DFT results

YCoSi2 [Cmcm]
functional: r2SCAN meta-GGA
enthalpy of formation: -0.75 eV atom⁻¹

MgCdSn2P4 [I-4]
functional: r2SCAN meta-GGA
enthalpy of formation: -0.30 eV atom⁻¹

RbMoO(PO4)Cl [P4/nmm]
functional: r2SCAN+U
enthalpy of formation: -2.26 eV atom⁻¹

SnV3O9 [Cc]
functional: r2SCAN+U
enthalpy of formation: -2.22 eV atom⁻¹

Ba2UN3 [Cmme]
functional: r2SCAN meta-GGA
enthalpy of formation: -1.18 eV atom⁻¹

Er4O4S3 [Amm2]
functional: r2SCAN meta-GGA
enthalpy of formation: -3.23 eV atom⁻¹

Ba2MgTiO5 [Ima2]
functional: r2SCAN+U
enthalpy of formation: -3.12 eV atom⁻¹

AgZn2GaSe4 [I-4]
functional: r2SCAN meta-GGA
enthalpy of formation: -0.68 eV atom⁻¹

Ta5Si3N [P6_3/mcm]
functional: DFT (PBEsol)
enthalpy of formation: -0.79 eV atom⁻¹

HfTi3N [Pmn21]
functional: r2SCAN+rVV10
enthalpy of formation: -0.87 eV atom⁻¹

Sr3Zn4Al2 [C2/m]
functional: r2SCAN meta-GGA
enthalpy of formation: -0.26 eV atom⁻¹

W2N3 [P6_3/mmc]
functional: vdW-DF-cx
enthalpy of formation: -0.27 eV atom⁻¹